phenacite-type Ge₃N₄ by HSE06 → computed E_g^dir 3.642 eV
TaPb₂ScSe₆ in Fm3̄m, No. 225 by PBEsol → atomic volume 25.9 A^3/atom
W2MoSi6 in C2/m, -0.75% uniaxial strain along [100] by rev-vdW-DF2 → computed band-gap energy 0.00 eV
AlB₂N₂P in P3m1, No. 156 by PW91 → electron effective mass 0.53 m₀
4H-ZnSe in P63mc by HSE06@PBE → computed band-gap energy 2.41 eV; vs lab value: ZnSe (zincblende, F-43m): band gap = 2.7 eV (298 K)
PbAlMn in P4/nmm, No. 129 by LDA → magnetic moment 0.65 μB/atom
TiNbGe₂ in Cmmm, No. 65 by LDA → atomic volume 15.6 A^3/atom
Zr₃Si₅C₈ in P4̄, No. 81, (100) biaxial strain, ε = +1.5% by HSE06@PBE → computed band-gap energy 1.14 eV
SnO, isolated sheet, +4% equibiaxial in-plane strain by PET-OMAD-S (machine-learned potential) → lowest Γ-point phonon frequency excluding acoustic modes (imaginary reported as negative) 101.4 1/cm
MoZrN₂ in P4/mmm, No. 123 by MACE-MPA-0 (machine-learned potential) → atomic volume 11.3 A^3/atom
InAlSb2 in R3m by PBE (remark: without LO-TO splitting) → top zone-centre optical mode 298 1/cm
TaSbO5 in Cmcm, at 6 GPa by HSE06@PBE → computed E_g^dir 3.914 eV